Simulation summary

Valence-band holes in MgHg2S3 (No. 36) was studied in r2SCAN+SOC (remark: The undoped crystal's own electrons and holes change the coefficient by 10 μV/K or more up to 10¹⁸ per cm³ at 900 K, and the second set's often at heavier doping and lower temperature too. Those values hang on the gap, and on giving electrons and holes the same relaxation time. r2SCAN usually makes a gap too narrow. HSE06 gives these bands a gap of 1.74 eV), where its maximum PF/τ at room temperature equals 10 ×10¹⁰ W/(m K² s), its maximum PF/τ at 600 K equals 30 ×10¹⁰ W/(m K² s) and its maximum PF/τ at 900 K equals 47 ×10¹⁰ W/(m K² s).
Within r2SCAN+SOC, BiSe2 (bismuth diselenide) (No. 12) (remark: The undoped crystal's own electrons and holes change the coefficient by 10 μV/K or more up to 10¹⁹ per cm³ at 600 K and up to 10²⁰ at 900 K, and the second set's often at heavier doping and lower temperature too. Those values, of which some even have their sign reversed, hang on the gap, and on giving electrons and holes the same relaxation time. r2SCAN usually makes a gap too narrow. HSE06 gives these bands a gap of 0.45 eV) is found to have an intrinsic Seebeck coefficient along the least conductive principal axis at room temperature of 146 uV/K, an intrinsic Seebeck coefficient along the least conductive principal axis at 600 K of 66 uV/K and an intrinsic Seebeck coefficient along the least conductive principal axis at 900 K of 35 uV/K.
RhTaO4 (I41md) (at 600 K) was studied in DFT (r2SCAN), where its κ_lat (a axis) equals 7.0 W m⁻¹ K⁻¹, its LTC along the b-axis equals 7.0 W m⁻¹ K⁻¹ and its κ_L along c equals 6.9 W m⁻¹ K⁻¹.
YAg2In (Fm-3m) was studied in DFT (r2SCAN), where its λ equals 0.39, its relative contribution of the three lowest phonon branches to λ equals 56 %, its critical temperature for superconductivity equals 0.12 K, its T_c^aniso equals 0.13 K, its superconducting transition temperature from the McMillan formula equals 0.14 K and its T_c^AD equals 0.14 K.
Within DFT (r2SCAN), CaNi2Zn3 (No. 191) is found to have a plasma energy ħω_p of 4.6 eV, a ⟨v_F²⟩^(1/2) of 0.47 ×10⁶ m/s, a total density of states at E_F (spin up + spin down) of 0.56 per eV per atom, a λ of 0.32, a λ_tr of 0.34 and a phonon energy at which the cumulative transport electron-phonon coupling reaches half its total of 16 meV.
Within r2SCAN+SOC, conduction electrons in cubic double perovskite barium yttrium niobate is found to have a thermoelectric power (TEP) at 900 K with doping of 1e+18 per cubic centimetre of -775 uV/K, a thermoelectric power (TEP) at 900 K with doping of 1e+19 per cubic centimetre of -577 uV/K, a thermoelectric power (TEP) at 900 K with doping of 1e+20 per cubic centimetre of -378 uV/K and a thermoelectric power (TEP) at 900 K with doping of 1e+21 per cubic centimetre of -182 uV/K.
Heusler YAu2In was studied in PBEsol+SOC, where its Tc with μ* = 0.10 equals 2.6 K and its Tc with μ* = 0.16 equals 1.5 K.
LiSr4Si4N8F (P4nc) was studied in DFT (r2SCAN) (remark: without LO-TO splitting), where its highest phonon wavenumber at q = 0 (without LO–TO splitting) equals 1124 cm^-1.
BaSbO(BO3) (Pnma) was studied in DFT (r2SCAN), where its electron polaron coupling constant α equals 4.90, its conduction-band polaron binding energy equals 182 meV, its e⁻ polaron eff. mass equals 3.4 m_e and its mean polar LO phonon energy equals 35 meV.
Within HSE06+SOC, valence-band holes in Ag2SeF6 (No. 12) is found to have a thermoelectric power (TEP) at 600 K with doping of 1e+18 per cubic centimetre of 684 uV/K, a thermoelectric power (TEP) at 600 K with doping of 1e+19 per cubic centimetre of 486 uV/K, a thermoelectric power (TEP) at 600 K with doping of 1e+20 per cubic centimetre of 292 uV/K and a thermoelectric power (TEP) at 600 K with doping of 1e+21 per cubic centimetre of 126 uV/K.
TiV2O6 (Cm) (at 600 K) was studied in r2SCAN+U, where its frequency below which phonons contribute 50% of κ_L equals 72 cm^-1 and its frequency below which phonons contribute 90% of κ_L equals 268 cm^-1.
Within r2SCAN+rVV10, Ba2ZrTe2S2 (I4/mmm) (at 300 K) is found to have a median speed of heat-carrying phonons along the lowest-κ direction of 1.7 km s⁻¹ and a τ_median of heat carriers along the axis of smallest κ of 16 ps.